{"compound": "Mg3TiB8", "space_group": "P6/mmm", "method": "DFT-LDA", "remark": "doubtful: it includes the strain energy of another functional's geometry", "energy of mixing ΔE_mix (reference states: MgB2 and TiB2, both in space group P6/mmm) [meV atom⁻¹]": 64.37}